{"compound": "epsilon-Fe", "method": "PBE", "remark": "doubtful", "cell length a [angstrom]": 2.458, "cell parameter along the c axis [angstrom]": 3.885, "ρ_calc [g/cc]": 9.121, "average nearest-neighbor distance [angstrom]": 2.406, "shortest Fe–neighbor distance in the first coordination shell [angstrom]": 2.406, "maximum first-shell bond length around iron [angstrom]": 2.458, "expt.": "Fe (α, Im-3m): density = 7.87 g/cm³"}
{"compound": "Sn₂RuPdLa", "space_group": "I4̄m2", "system": "-1.6% uniaxial strain along [001]", "method": "PBE", "average strain perpendicular to the loading direction [%]": 0.761}